Calculated properties

Formula	Case	Method	Remark	Result
nanosheet of InSe with 3 quadruple layers arranged as AbbA BccB CaaC	site order bottom to top, uppercase = anion, symmetric double-gate doping, T_el = 300 K, fixed ions, ΔV = V_vac(top) − V_vac(bottom), each extrapolated to the midplane of the outermost atoms	rev-vdW-DF2 with spin-orbit coupling	the same calculation in r2SCAN+rVV10 missed its lab check	electrostatic potential step with 3×10¹³ holes per cm² -14.9 mV; electrostatic potential step with 1×10¹³ holes per cm² -15.7 mV; electrostatic potential step with 0.3×10¹³ holes per cm² -16.1 mV; electrostatic potential step with no carriers -16.3 mV; electrostatic potential step with 0.3×10¹³ electrons per cm² -18.7 mV; electrostatic potential step with 1×10¹³ electrons per cm² -22.6 mV
SiO₂/Si(001)	Si atom (bonded to 4 Si at 2.35 to 2.36 Å; 8.8 Å into the Si from the interface) in a stack	r²SCAN ΔSCF on HSE06 geometries	atoms' shifts narrowly missed their lab check; one small model of the interface; the frozen core made Si's shifts 12% too large in test molecules	core-level Si 2p binding-energy shift (relative to the mean line inside the Si) 0.00 eV
one Zn atom on free-standing monolayer h-BN with a six-atom hole (one ring) whose 6 rim atoms each carry one H	-	r²SCAN+rVV10	this method missed its lab check	binding energy (at its deepest site, against the free atom, positive if bound) 0.16 eV; energy relative to the free atom (at the transition state for passing through) 1.32 eV; energy relative to bulk Zn (at its deepest site) 1.53 eV; energy relative to bulk Zn (at the transition state for passing through) 3.00 eV; energy relative to an adatom on the pristine sheet (at its deepest site) -0.02 eV; energy relative to an adatom on the pristine sheet (at the transition state for passing through) 1.46 eV
vacant O site in amorphous In–Ga oxide (In:Ga = 1:2)	averaged over sites	HSE	a learned potential made the glass; probably too shallow; leaves out levels buried in the valence band, so may be too shallow; some of its traps are shallow in r2SCAN, and may ionise in a larger cell	filled Kohn-Sham defect level relative to the conduction band minimum (charge 0) -1.75 eV
cyclo[CH2CH2CH2CH2CHCH] adsorbed on Si-terminated C49-TiSi2(021) (axes a < c < b)	-	optB88-vdW//rev-vdW-DF2	the same calculation in rev-vdW-DF2 missed its lab check on binding energies	harmonic free energy of adsorption at 10 Pa (200 °C) 0.19 eV; harmonic free energy of adsorption at 10 Pa (300 °C) 0.47 eV; harmonic free energy of adsorption at 10 Pa (400 °C) 0.75 eV
gas-phase reaction SnH3(SH) → SnH3 + SH	-	a collision-limit estimate on r²SCAN-D4//PBE0-D3(BJ)	not checked against measurements	log10 of an upper bound on the high-pressure rate constant in s⁻¹ (200 °C) -15.7; log10 of an upper bound on the high-pressure rate constant in s⁻¹ (300 °C) -10.1; log10 of an upper bound on the high-pressure rate constant in s⁻¹ (400 °C) -6.1
Si-Si bond-breaking attack of OH⁻(aq) on the Si(OH)₃-SiH₃ cluster model of silicon	4 additional explicit H₂O, etchant at 1 mol L⁻¹, associative reaction path	ωB97M-V/C-PCM//B3LYP-D4	this method missed its lab check; the change with temperature is unreliable	log10 of the Eyring rate per bond in s⁻¹ (80 °C, 1 mol/L of etchant) 4.7
normal Si-Si linkage near the interface of Si-lattice-matched strained Si₀.₅Ge₀.₅(001) with SiO₂	1.6 Å into the Si0.5Ge0.5 from interface 1, total charge 0, reaction: among the atoms of Si-Si + H2O, a step that breaks Si-Si and O-H and forms Si-O, Si-H and Si-O	r²SCAN+rVV10 + transition-state theory with a kT/h prefactor	one path at one site in one model; a more direct path may be much lower; not checked against measurements	log10 of the zero-point-corrected forward rate per second (at 125 °C) -15.6; log10 of the zero-point-corrected forward rate per second (at 400 °C) -3.7; log10 of the zero-point-corrected reverse rate per second (at 125 °C) -13.5; log10 of the zero-point-corrected reverse rate per second (at 400 °C) -2.5